bilayer of α-In2Se3-type Ga2Te3 (fourfold side down) on α-In2Se3-type Ga2Te3 (fourfold side up) with its upper layer shifted 7/12 of the cell's long diagonal from AcBbA AcCbA stacking, sites lettered from the bottom, anions in capitals, AcBbA BaAcB is at 1/3 by r2SCAN+rVV10 (remark: not checked against measurements; a layer's own planes slip at some shifts, so it may keep its form only by symmetry) → energy relative to AcBbA BaAcB stacking -1.27 meV per unit cell, spacing of the atomic planes bounding the van der Waals gap 3.525 Å